According to optB86b-vdW, cubic lanthanum aluminium oxide has a lowest optical phonon at the zone centre (negative if imaginary) of 157.9 cm⁻¹.